First-principles data

Within HSE06, W on In's site near the interface of amorphous HfO2 on amorphous In3GaZn2O8 (1.3 Å into the amorphous In3GaZn2O8 from interface 1) (remark: one site in one model; one charge is only metastable; the glass itself may hold the carrier; includes a wider rearrangement of the stack; this method missed its lab check) is found to have a +3/+2 trap level above the valence band edge of amorphous In$_3$GaZn$_2$O$_8$ of 2.49 eV, a +3/+1 trap level above the valence band edge of amorphous In$_3$GaZn$_2$O$_8$ of 2.41 eV, a +2/+1 trap level above the valence band edge of amorphous In$_3$GaZn$_2$O$_8$ of 2.33 eV and a +1/0 trap level above the valence band edge of amorphous In$_3$GaZn$_2$O$_8$ of 2.70 eV.

W_In near the a-Al$_2$O$_3$/a-In$_3$GaZn$_2$O$_8$ interface (z = 6.5 Å into amorphous In$_3$GaZn$_2$O$_8$, with z = 0 at interface 1) was studied in HSE06 (remark: one site in one model; one charge is only metastable; the glass itself may hold the carrier; this method missed its lab check), where its +3/+2 trap level above the valence band edge of amorphous In$_3$GaZn$_2$O$_8$ equals 2.28 eV.